Simulation summary

We ran DFT-PBEsol on PbCu16Be7Ge7SiSe32 [P-42m] and found that its volume is 20.4 Å3/atom.
When Cd7Zn2S8Cl2 [P-4m2] is calculated with r2SCAN+rVV10, the ΔHf is -0.90 eV atom⁻¹.
We ran DFT-r2SCAN on SrSiAs2 [I-42d] and found that its B0 is 50 GPa.
We ran r2SCAN+rVV10 on La7BiO12 [R-3] and found that its ΔHf is -3.39 eV atom⁻¹.